DFT results

Calculations on Al₄Se₃S [P3m1, trigonal] with PBEsol+D3 yield a formation energy of -0.77 eV per atom. With DFT (PBE), we obtain for Ta₂O₅ [Pbam, orthorhombic] a formation energy of -2.91 eV per atom. In the lab, Ta2O5 (β) shows a formation enthalpy of -489 kcal/mol, or -3.029 eV/atom (powder, 298.15 K, combustion bomb calorimetry). Calculations on Al₄C₂Sn [R3m, rhombohedral] with SCAN (remark: doubtful: it includes the strain energy of another functional's geometry) yield a formation energy of 0.03 eV per atom. Calculations on Tm5Ni6Cd11 [Cmmm] with DFT (PBE) yield a formation energy of -0.27 eV per atom. Calculations on wurtzite ZnS (starting from the wurtzite structure) with r2SCAN meta-GGA yield a formation energy of -0.98 eV per atom. In experiments on ZnS (phase not stated), the formation enthalpy is -202.9 kJ/mol, or -1.051 eV/atom (298 K). Calculations on an atomically thin sheet of NbReS₄ with PET-MAD-S 1.6 (machine-learned potential) yield a formation energy of -0.94 eV per atom. With rev-vdW-DF2, we obtain for InB4Sb5 [R3m] a formation energy of 0.40 eV per atom. Calculations on Cu₂InAlO₄ [Imm2, orthorhombic] with DFT-LDA (remark: doubtful: it includes the strain energy of another functional's geometry) yield a formation energy of -1.75 eV per atom. With DFT (PBE), we obtain for VCoNiSi6 [I4mm] a formation energy of -0.32 eV per atom. Calculations on CaVSi [P4/nmm, tetragonal] with MACE-MPA-0 (machine-learned potential) yield a formation energy of -0.34 eV per atom. With PET-OMat-S (machine-learned potential), we obtain for NiCd₄ [Im-3m, cubic] a formation energy of -0.01 eV per atom. Calculations on Sr₂TiRuO₆ [P4/mmm, tetragonal] with r2SCAN meta-GGA yield a formation energy of -2.78 eV per atom. With DFT (PBE), we obtain for YCoAs [P6₃/mmc, hexagonal] a formation energy of -0.87 eV per atom. Calculations on MoAl₂B₂ [Imm2, orthorhombic] with PET-MAD-S 1.6 (machine-learned potential) yield a formation energy of 0.04 eV per atom. With PET-MAD-S 1.6 (machine-learned potential), we obtain for BiScAlN3 [P3m1] a formation energy of -0.75 eV per atom. With DFT (PBEsol), we obtain for TiSiO₄ [C2, monoclinic] a formation energy of -2.96 eV per atom. Calculations on Sn₂GeSi₃N₈ [C2, monoclinic] with PET-OMat-S (machine-learned potential) yield a formation energy of -0.43 eV per atom. Calculations on Ga₄N₃P [P-6m2, hexagonal] with PBE+D3(BJ) yield a formation energy of 0.33 eV per atom. Calculations on TiCo2NiSi2 [Pmn21] with RPBE (remark: doubtful: it includes the strain energy of another functional's geometry) yield a formation energy of -0.55 eV per atom. With MS2, we obtain for Mg₃ScAg₄ [Im-3m, cubic] (remark: doubtful: it includes the strain energy of another functional's geometry) a formation energy of -0.20 eV per atom. With PET-OMat-S (machine-learned potential), we obtain for FeNbS₄ [P-6m2, hexagonal] (remark: doubtful: it includes the strain energy of another functional's geometry) a formation energy of -0.60 eV per atom. Calculations on NaInPCl [P-6m2, hexagonal] with DFT (PBE) yield a formation energy of -0.34 eV per atom. With r2SCAN meta-GGA, we obtain for HfTiS₄ [P-4m2, tetragonal] a formation energy of -1.33 eV per atom. With PET-OMat-S (machine-learned potential), we obtain for CoNi₃Si₈ [R-3m, rhombohedral] a formation energy of -0.39 eV per atom.